Computed values

| Crystal | Symmetry | Functional | Result | experimental value |
|---|---|---|---|---|
| Nb-Zn compound Nb8Zn | I4/mmm | DFT (r2SCAN) | nearest-neighbour Nb–Zn distance 2.81 angstrom; closest Nb–Nb contact distance 2.82 angstrom | - |
| Ca2MnPt3Ge4 (calcium manganese platinum germanide) | P-4m2 | DFT (r2SCAN) | elastic stiffness constant C11 145 GPa; elastic stiffness constant C12 62.8 GPa; elastic stiffness constant C13 99.5 GPa; elastic stiffness constant C33 157 GPa; elastic stiffness constant C44 38.7 GPa; elastic stiffness constant C66 23.7 GPa | - |
| RbHgPuS3 (rubidium mercury plutonium sulfide) | Cmcm | r2SCAN+rVV10 | normalized first moment of the occupied Pu 5f projected density of states about the VBM -0.73 eV; S 3p orbital occupancy per atom 4.8; normalized first moment of the occupied S 3p projected density of states about the VBM -2.99 eV | - |
| Mn2Rh3Sb (manganese rhodium antimonide) | P-3m1 | DFT (r2SCAN) | elastic stiffness constant C11 311 GPa; elastic stiffness constant C12 132 GPa; elastic stiffness constant C13 118 GPa; elastic stiffness constant C33 321 GPa; elastic stiffness constant C44 69.4 GPa; elastic stiffness constant C14 -27.2 GPa | - |
| MoSe4Cl | P-1 | r2SCAN+rVV10 | average Bader charge of Mo 1.20 e; average Bader charge of Se -0.16 e; average Bader charge of Cl -0.57 e | - |
| Na3Pa2NbN6 (sodium protactinium niobium nitride) | C2/m | DFT (r2SCAN) | ⟨V_Bader⟩(Na) 8.8 Å3; ⟨V_Bader⟩(Pa) 16.8 Å3; ⟨V_Bader⟩(Nb) 10.7 Å3; ⟨V_Bader⟩(N) 16.8 Å3 | - |
| MnUTe3 (manganese uranium telluride) | Cmcm | r2SCAN+rVV10 | PDOS(EF) of manganese 3d orbitals per eV per atom of Mn 0.083; PDOS(EF) of uranium 6d orbitals per eV per atom of U 0.13; PDOS(EF) of uranium 5f orbitals per eV per atom of U 1.56; PDOS(EF) of tellurium 5s orbitals per eV per atom of Te 0.007; PDOS(EF) of tellurium 5p orbitals per eV per atom of Te 0.19 | - |
| AgF (argentous fluoride) | P6_3/mmc | DFT (r2SCAN) | average Bader charge of Ag 0.74 e; average Bader charge of F -0.74 e | - |
| Tl2CrPaS4 (thallium chromium protactinium sulfide) | P2/m | DFT (r2SCAN) | N(EF) including spin-orbit coupling 0.32 per eV per atom | - |
| Mg2Ir3P (magnesium iridium phosphide) | R-3m | DFT (r2SCAN) | N(EF) including spin-orbit coupling 0.42 per eV per atom; spin-orbit-corrected cohesive energy E_coh 4.83 eV per atom | - |
| WMo3 | R-3m | DFT (r2SCAN) | elastic stiffness constant C11 457 GPa; elastic stiffness constant C12 189 GPa; elastic stiffness constant C13 207 GPa; elastic stiffness constant C33 441 GPa; elastic stiffness constant C44 151 GPa; elastic stiffness constant C14 24.9 GPa | - |
| Zr-In-Al compound Zr2InAl2 | P4/mbm | DFT (r2SCAN) | ⟨V_Bader⟩(Zr) 17.5 Å3; ⟨V_Bader⟩(In) 26.4 Å3; ⟨V_Bader⟩(Al) 17.9 Å3 | - |
| low-temperature monoclinic barium bismuth oxide | P2_1/c | DFT (r2SCAN) | E above hull 0.0 meV/atom; cohesive energy of the solid 4.56 eV per atom; density 7.90 g/cm^3; formation energy E_f calculated with spin–orbit coupling (SOC) -1.897 eV per atom | BaBiO3 (orthorhombic): density = 7.88 g/cm³ |
| FH3O4S | Pnma | r2SCAN+rVV10 | density 2.23 g/cm^3 | - |
| Ba2ZrSe4 (barium zirconium selenide) | I4/mmm | r2SCAN+rVV10 | average Bader charge of Ba 1.50 e; average Bader charge of Zr 2.05 e; average Bader charge of Se -1.26 e | - |
| K3NaNp2Se6 (potassium sodium neptunium selenide) | C2/m | r2SCAN+rVV10 shifted to the HSE06 gap | refractive index at 589 nm normal to the ab plane 2.26; RI at 589 nm (vibration direction 21° from b) 2.50; refractive index at 589 nm in a direction 21° from the a axis 2.53 | - |